Simulation summary

DFT (r2SCAN) run on cubic Cu (space group Fm-3m), iodine diffusing interstitially, at rest I takes a site of Cu and pushes that atom out (remark: not checked against measurements; the small cell strains the interstitial, raising its energy; the small cell strains the saddle, raising its energy) finished: migration energy for three-dimensional diffusion excluding zero-point energy = 0.97 eV, migration energy for three-dimensional diffusion including zero-point energy = 0.97 eV
r²SCAN+rVV10 on rescaled r²SCAN geometries run on cubic TiN (space group Fm-3m), hydrogen diffusing interstitially (remark: not checked against measurements) finished: migration energy for three-dimensional diffusion excluding zero-point energy = 0.44 eV, migration energy E_m for three-dimensional diffusion including r2SCAN ZPE = 0.40 eV
PBEsol on rescaled r²SCAN geometries run on PtAl2 (space group Fm-3m), H migration by the interstitial mechanism (remark: not checked against measurements; the saddle has a very soft mode, so its vibrations are rough) finished: migration energy E_m for three-dimensional diffusion including r2SCAN ZPE = 0.26 eV
r²SCAN+rVV10 on rescaled r²SCAN geometries run on hexagonal ZrB2 (space group P6/mmm), hydrogen diffusing interstitially (remark: not checked against measurements) finished: migration energy for three-dimensional diffusion excluding zero-point energy = 1.15 eV, migration energy E_m for three-dimensional diffusion including r2SCAN ZPE = 1.10 eV